{"formula": "amorphous In-Zn oxide (In:Zn = 5:1)", "case": "In atom (bonded to 6 O at 2.12 to 2.28 Å), defect-free, quenched sample 7", "xc": "LAK on r²SCAN geometries", "remark": "such values missed their lab check, which had only other elements; a learned potential made the glass", "¹¹⁵In quadrupolar coupling constant C_Q [MHz]": -145}